Simulation summary

formula; symmetry; system; theory; remark; result
TaVO5; P2_1/m; -; GGA-PBEsol; -; formation energy -2.53 eV/atom
lithium metagermanate; Cmc2_1; -; r²SCAN; doubtful: it includes the strain energy of another functional's geometry; formation energy -2.09 eV/atom
rutile GeO2; P42/mnm; (001) surface, 7.2 Å film; PBEsol+D3(BJ); -; electron affinity (EA) 6.29 eV
matlockite-type BaFCl; P4/nmm; -; r²SCAN; -; "calculated widest gap in the density of states around EF 5.965 eV; calculated energy gap between occupied and unoccupied states 5.965 eV"